Calculations on the (221̄) monoclinic VSbO₅ surface [C2/c, #15] with r²SCAN+rVV10 yield a surface energy of 1.02 J/m².

Calculations on the (211) surface of Ga2SbP [I-42d] with r²SCAN+rVV10 yield a surface energy of 0.89 J/m².